compound & space group & case & functional & remark & result \\
\hline
F/Si(100)-(2×1) with F-Si-Si-F dimers & - & etch step (*Si)2(*SiF)SnF + F2(g) → (*Si)2SnF2 + *SiF2 (F2 breaking the Sn-Si dimer bond; Sn in place of the reacting Si atom), cell area 1.18 nm² & r2SCAN+rVV10 & its k-points omit Γ, so the gap may be too wide & highest occupied level of the slab relative to the vacuum level before reaction -6.86 eV; slab conduction band minimum (CBM) including surface states, relative to vacuum, before reaction -5.47 eV; top of the slab's occupied states relative to vacuum at the end of the step, with any evolved gas removed -6.92 eV; lowest unoccupied energy level of the slab relative to vacuum after the reaction step and removal of any gaseous product -5.52 eV \\
wurtzite AlN & P63mc & Hf on Al's site next to Zn on Al's site, charge -1, spin 1/2, about Cs symmetry, nucleus: N with 4 Al at 1.87 to 1.90 Å, 3.55 Å from the atom with the most spin & hybrid DFT (HSE06) & - & p contribution to the site's PAW-sphere spin magnetisation 0.018 electrons \\
amorphous Ga-Zn oxide (Ga:Zn = 1:5) & - & O atom (of a hydroxyl; neighbours Zn at 2.00 Å (which has 4 O), Zn at 2.00 Å (4 O), Zn at 2.20 Å (3 O); H at 0.994 Å; 0.99 Å from the defect) at interstitial H (charge -1; as a hydroxyl; nearest metals Zn at 2.3 Å, Zn at 2.3 Å, Zn at 2.4 Å, Zn at 2.6 Å and Zn at 2.9 Å) & HSE06 on r2SCAN geometries & such values missed their lab check; a learned potential made the glass; it may ionize in a larger cell; metals trap two of the electrons, and in HSE06 such forms are almost never as stable as charge +1; includes a lasting rearrangement of the glass & ¹⁷O C_Q -4.81 MHz; EFG asymmetry parameter η 0.14 \\
a Si vacancy near the interface of HfO2/SiO2 on Si(110) & - & 0.6 Å into the Si from interface 4, the lower (110) face of Si against SiO2, at a site bonded to 1 O + 3 Si, Fermi level at the VBM of Si, against Si & DFT (r2SCAN) & one site in one model; includes a wider rearrangement of the stack; not checked against measurements & formation energy of the -1 charge state 4.09 eV \\